Calculated properties

| Compound | Symmetry | System | Method | Remark | Surface formation energy [J/m^2] |
|---|---|---|---|---|---|
| B1 Be1 W2 (111) | Amm2, no. 38 | - | r2SCAN | - | 3.19 |
| Ba1 In2 P2 (210) | P2_1/m, no. 11 | - | r2SCAN | - | 0.47 |
| Ti3GeO8 | C222 | (110) surface | r2SCAN | - | 1.02 |
| Al7 Au3 Ho1 (11-20) | R-3c, no. 167 | - | r2SCAN+rVV10 | - | 1.57 |
| Nb5 O9 Sr2 (100) | P4/mmm, no. 123 | - | r2SCAN | - | 1.33 |
| O6 Sr2 Ta1 Y1 (001) | I4/m, no. 87 | - | r2SCAN | - | 1.24 |
| Ba5 Bi2 O2 (100) | Ima2, no. 46 | - | r2SCAN+rVV10 | - | 0.50 |
| NiZnAl4 | I4/mcm | (211) surface, no spin | r2SCAN | - | 1.28 |
| KPd2Pb2 | C2/m | (40-1) surface | r2SCAN | - | 0.46 |
| B1 O6 V3 (211) | Pnma, no. 62 | - | r2SCAN | - | 1.55 |
| Hf1 Te2 Tl1 (10-17) | R-3m, no. 166 | - | r2SCAN | perhaps lowered by a distortion | 0.19 |
| Ag2 Ga2 S3 Se1 (110) | C2, no. 5 | - | r2SCAN | - | 0.43 |
| Ni4 Sb12 Sn1 (310) | Im-3, no. 204 | treated as non-magnetic | r2SCAN | - | 0.45 |
| Ca2 O1 Se1 (001) | Pmmn, no. 59 | - | r2SCAN | - | 0.46 |
| Ca3 Li1 Ni1 (102) | Pnma, no. 62 | treated as non-magnetic | r2SCAN | - | 0.45 |
| La2 Sr1 Te4 (100) | I-42d, no. 122 | - | r2SCAN+rVV10 | may be polar | 0.81 |
| Nb6 O16 Sr1 (011) | Amm2, no. 38 | - | r2SCAN | may be polar | 0.89 |
| Hg8In | I4/mmm | (631) surface | r2SCAN+rVV10 | - | 0.50 |
| Na2Zn2O3 | P21/c | (11-3) surface | r2SCAN | - | 0.75 |
| MgAl | P4/mmm | (101) surface | r2SCAN | - | 0.72 |
| Ag2 Hg1 Se2 Si1 Te2 (110) | C2, no. 5 | - | r2SCAN | - | 0.26 |
| Co4 Ni3 (41-50) | R3, no. 146 | - | r2SCAN+rVV10 | - | 2.94 |
| Ge5 Te6 (01-18) | R-3m, no. 166 | - | r2SCAN+rVV10 | perhaps lowered by a distortion | 0.35 |
| ZrCoP | Pnma | (101) surface, no spin | r2SCAN+rVV10 | - | 2.34 |